AB-type Ir-on-Ir(111) thermal ALD (A = Ir(acac)3, B = NH3), doses: 10 Pa for 2 s then 100 Pa for 10 s, with 5 s purges, acac: acetylacetonate; a mean-field microkinetic model on rev-vdW-DF2 (worse than guessing on published processes) (remark: this model missed its lab check; the model has no sink for the precursor's carbon, so any that stays limits growth; self-limited growth, with solid C favoured); net per-cycle Ir growth at 300 °C: 0.54 atoms/nm²